ωB97M-V/SMD//B3LYP-D4 with no outer waters gives the [ScF(OH)(H2O)4]⁺ cation in water (octahedral, singlet) a WBI(Sc–F) of 0.66, a Wiberg bond order of the Sc–hydroxide bond of 0.83, a WBI_min(Sc–OH2) of 0.27 and a maximum Sc–OH₂ Wiberg bond index of 0.33.